DFT results

## 2H-MoTe2, point defect Si_{Mo}
DD-RSH-CAM results
distance from the Si atom to its nearest neighbour, Te (charge +1): 2.60 Å
displacement of the Si atom from the lattice site (charge +1): 1.17 Å
distance from the Si atom to its nearest neighbour, Te (charge 0): 2.60 Å
displacement of the Si atom from the lattice site (charge 0): 1.00 Å
distance from the Si atom to its nearest neighbour, Te (charge -1): 2.60 Å
displacement of the Si atom from the lattice site (charge -1): 0.93 Å

## alpha-As2Te3 (space group No. 12), point defect Si_{As}, 4i Wyckoff site, 6 Te neighbours, mean distance 2.87 Å
r2SCAN+rVV10 results
distance from the Si atom to its nearest neighbour, Te (charge +1): 2.67 Å
displacement of the Si atom from the lattice site (charge +1): 0.07 Å
distance from the Si atom to its nearest neighbour, Te (charge 0): 2.68 Å
displacement of the Si atom from the lattice site (charge 0): 0.04 Å
distance from the Si atom to its nearest neighbour, Te (charge -1): 2.72 Å
displacement of the Si atom from the lattice site (charge -1): 0.09 Å

## rhombohedral Sb2Te3 (space group R-3m), interstitial Si
HSE06 results
distance from the Si atom to its nearest neighbour, Te (charge +2): 2.53 Å